Simulation summary

According to optB88-vdW//r²SCAN+rVV10, the reaction Hf(NMe2)4 → Hf(NMe2)3* + NMe2* (Hf(NMe2)4 = tetrakis(dimethylamido)hafnium) at a full inhibitor layer of butylsilane (bound by SiH3(nBu) → SiC4H11* + ½ H2; 4.7 per nm²) on pristine W(110) (supercell area of 1.48 nm²) (remark: not checked against measurements; from a constrained structure, not a true saddle) has a ΔE‡ relative to the separated reactants of 5.36 eV, an activation barrier relative to the adsorbed state of 6.21 eV and a change in transition-state energy on inhibition, inhibited minus uninhibited, most favourable site on each surface of 8.32 eV. At the transition-state theory on optB88-vdW//r²SCAN+rVV10 level, H2 adsorbed on wurtzite CoO(0001) with 5.7 bridging OH per nm² (a model of cobalt's native oxide), carrying the product of O-H* + RuCpEt(CO)2 → O-RuEt(CO)2* + CpH (1.40 nm² cell, gas at 10 Pa) (remark: not checked against measurements; this method nearly closes the oxide's gap) shows a log10 θeq of the intact molecule at 250 °C, neglecting reactions of -7.9. According to r²SCAN+rVV10, the reaction HfCp2Me2 → C12H15Hf* + H* (by C-H scission; HfCp2Me2 = bis(cyclopentadienyl)dimethylhafnium) at a full inhibitor layer of 3-hexyne (bound by hexyne → C6H9* + ½ H2; 3.2 per nm²) on pristine Ru(0001) (supercell area of 1.57 nm²) (remark: not checked against measurements; the inhibitors move aside, over an unknown barrier) has a ΔE‡ relative to the separated reactants of 2.12 eV, an activation barrier relative to the adsorbed state of 2.80 eV, a change in transition-state energy on inhibition, inhibited minus uninhibited, most favourable site on each surface of 3.51 eV and an energy change of reaction from isolated reactants to adsorbed products of 1.16 eV. According to transition-state theory on optB88-vdW//r²SCAN+rVV10, the reaction [C2H3O2]* + Ru(PhEt)(Et-chd) → [C2H3O2]Ru(PhEt)* + Et-chd (Ru(PhEt)(Et-chd) = (1-ethyl-1,4-cyclohexadiene)(ethylbenzene)ruthenium) at a full inhibitor layer of acetic acid (bound by AcOH → C2H3O2* + ½ H2; 6.7 per nm²), less one molecule per cell, on pristine Cu(111) (1.48 nm² surface unit cell, gas-phase pressure of 10 Pa) (remark: not checked against measurements; from a constrained structure, not a true saddle; the products lie above the transition state; with estimated vibrations) has a log10(r_net / s⁻¹) per site at 150 °C, competing reactions neglected of -13.1, a log10(r_net / s⁻¹) per site at 250 °C, competing reactions neglected of -9.7 and a log10(r_net / s⁻¹) per site at 350 °C, competing reactions neglected of -7.5. According to transition-state theory on ωB97M-V//r²SCAN+rVV10, MoO2Cl2 adsorbed on a full inhibitor layer of benzoic acid (bound by PhCOOH + OH* → C7H5O2* + H2O; 3.4 per nm²), less one molecule per cell, on a-SiO2 slab with 4.1 surface OH per nm² (supercell area of 1.45 nm²) (remark: not checked against measurements; one patch of a glass that a learned potential made; the slab has a lower form; with estimated vibrations) has an activation energy for molecular desorption from the Arrhenius equation at 400 °C of 0.94 eV. According to RPBE//r²SCAN+rVV10, H2O adsorbed on a full inhibitor layer of acetylacetone (enol) (bound by Hacac + OH* → C5H7O2* + H2O; 2.5 per nm²) on disordered RuO2/Ru(0001) with 3.8 OH nm⁻², a stand-in for ruthenium's native oxide (supercell area of 1.57 nm²) (remark: r2SCAN+rVV10 missed its lab check on layers' densities and losses; its electronic state is in doubt; one patch of a glass that a learned potential made) has a molecular adsorption energy, E(surface + molecule) − E(surface) − E(molecule) of -0.20 eV. At the r²SCAN+rVV10 level, the reaction MoCl5 → MoCl4* + Cl* at a full inhibitor layer of phenylphosphonic acid (bound by PhPO3H2 → PC6H6O3* + ½ H2; 4.5 per nm²) on pristine (100) surface of TiN (supercell area of 1.78 nm²) shows a Bader charge on the reacting Ti atom in the transition state of 1.97 e, a Bader charge on the reacting Mo atom in the transition state of 1.66 e and a Bader charge on the reacting Cl atom in the transition state of -0.67 e. At the transition-state theory on HSE06-D3(BJ)//r²SCAN+rVV10 level, the reaction N-H* + MoO2Cl2 → N-MoO2Cl* + HCl at a full inhibitor layer of butanethiol (bound by BuSH + NH2* → C4H9S* + NH3; 3.4 per nm²), less one molecule per cell, on NH2/H-terminated Si(100)-(2×1) (one of each per dimer, all NH2 on the same side of the dimer row) (1.18 nm² surface unit cell, gas-phase pressure of 10 Pa) (remark: not checked against measurements; an unconfirmed saddle; with estimated vibrations) shows a log10(r_net / s⁻¹) per site at 250 °C, competing reactions neglected of -0.6, a log10(r_net / s⁻¹) per site at 400 °C, competing reactions neglected of -0.3 and a log10(r_net / s⁻¹) per site at 550 °C, competing reactions neglected of -0.4. According to ωB97M-V//r²SCAN+rVV10, the reaction [C6H6N]* + HfCpCl3 → Cl* + [C6H6N]Hf(C5H5)Cl2 (HfCpCl3 = trichloro(cyclopentadienyl)hafnium) at a full inhibitor layer of aniline (bound by aniline + OH* → C6H6N* + H2O; 4.2 per nm²) on a-HfO2 slab with 6.7 surface OH per nm² (supercell area of 1.19 nm²) (remark: not checked against measurements; one patch of a glass that a learned potential made) has a ΔE‡ relative to the separated reactants of 0.43 eV, an activation barrier relative to the adsorbed state of 1.12 eV, an energy change of reaction from isolated reactants to adsorbed products of -0.88 eV and a reaction energy between isolated reactants and isolated products of 0.11 eV. According to rev-vdW-DF2//r²SCAN+rVV10, the reaction Ru(C6H6)(chd) → Ru(C6H6)* + chd (Ru(C6H6)(chd) = (benzene)(1,3-cyclohexadiene)ruthenium) on β-Si3N4(0001) with 6.0 × 10¹⁴ cm⁻² OH and 6.0 × 10¹⁴ cm⁻² NH (supercell area of 1.50 nm²) (remark: r2SCAN+rVV10 missed its lab check on barriers; a higher saddle may lie on the way; a lower path may exist; a structure isn't fully relaxed; the saddle covers only part of the step; the saddle may be that of another motion; the slab has a lower form) has an activation barrier relative to the adsorbed state of 3.60 eV and a ΔE‡ relative to the separated reactants of 2.98 eV. At the transition-state theory on optB88-vdW//r²SCAN+rVV10 level, the reaction MoO2Cl2 → MoOCl2* + O* at a full inhibitor layer of 1,3-diisopropylimidazol-2-ylidene (bound by IiPr → C9H15N2* + ½ H2; 2.0 per nm²) on pristine Mo(110) (1.54 nm² surface unit cell, gas-phase pressure of 10 Pa) (remark: not checked against measurements; from a constrained structure, not a true saddle; other bonds change too; the adsorbed precursor is ionized, so this holds only at about one per cell; the inhibitors move aside, over an unknown barrier; the product can fall back, so it assumes a further step that takes 1 s; the reference layer relaxed to a lower form; the top may be a constrained point on the way into the layer; with estimated vibrations) shows a log10(r_net / s⁻¹) per site at 250 °C, competing reactions neglected of 4.2. At the transition-state theory on rev-vdW-DF2//r²SCAN+rVV10 level, bis(acetylacetonato)dioxomolybdenum adsorbed on a full inhibitor layer of bis(dimethylamino)dimethylsilane (bound by SiMe2(NMe2)2 + H* → SiC4H12N* + C2H7N; 1.8 per nm²), less one molecule per cell, on a-Al2O3 slab with 7.2 surface OH per nm² (1.11 nm² surface unit cell, gas-phase pressure of 10 Pa) (remark: not checked against measurements; crowded by its periodic images; one patch of a glass that a learned potential made; the slab has a lower form; with estimated vibrations) shows a log10 θeq of the intact molecule at 250 °C, neglecting reactions of -1.6. According to rev-vdW-DF2//r²SCAN+rVV10, MoCl5 adsorbed on a full inhibitor layer of trimethoxy(propyl)silane (bound by Si(nPr)(OMe)3 + H* → SiC5H13O2* + CH4O; 2.3 per nm²), less one molecule per cell, on hydroxylated monoclinic ZrO2(-111), with 4.5 bridging OH per nm² (1.33 nm² cell) (remark: not checked against measurements) has a molecular adsorption energy, E(surface + molecule) − E(surface) − E(molecule) of -1.27 eV. According to transition-state theory on rev-vdW-DF2//r²SCAN+rVV10, H2O adsorbed on a full inhibitor layer of acetic acid (bound by AcOH + OH* → C2H3O2* + H2O; 4.1 per nm²) on amorphous MoO3 with 4.1 OH/nm² (model of the native oxide on Mo) (supercell area of 1.46 nm²) (remark: r2SCAN+rVV10 missed its lab check on layers' densities and losses; one patch of a glass that a learned potential made) has an activation energy for molecular desorption from the Arrhenius equation at 250 °C of 0.26 eV, a log10[k_des,mol (s⁻¹)] at 150 °C of 11.9, a log10[k_des,mol (s⁻¹)] at 250 °C of 12.5, a log10[k_des,mol (s⁻¹)] at 350 °C of 12.9 and a log10[k_des,mol (s⁻¹)] at 450 °C of 13.2. According to optB88-vdW//r²SCAN+rVV10, the reaction Ru(CO)3(tmm·H)* + H2 → RuH(CO)3* + tmm·H2 on amorphous WO3 with 4.1 OH per nm² (a model of tungsten's native oxide), carrying the product of O-H* + Ru(tmm)(CO)3 → O-Ru(CO)3(tmm·H)* (supercell area of 1.46 nm²) (remark: not checked against measurements; a higher saddle may lie on the way; an approximate top, which may be no true saddle; one patch of a glass that a learned potential made) has an activation barrier relative to the adsorbed state of 1.32 eV and a ΔE‡ relative to the separated reactants of 1.21 eV. According to transition-state theory on r²SCAN+rVV10, the reaction MoF6 → MoF5* + F* (with one of the surface's O pulled off it and onto the Mo) on a-InGaZnO4 slab with 6.9 surface OH per nm² (1.16 nm² surface unit cell, gas-phase pressure of 10 Pa) (remark: this method missed its lab check on sticking probabilities; a lower, reacted state exists; an approximate top, which may be no true saddle; one patch of a glass that a learned potential made; other bonds change too; the saddle covers only part of the step; the saddle may be that of another motion; the slab has a lower form; with estimated vibrations) has a log10(k_−1/s⁻¹) for the reverse step at 250 °C of 10.8.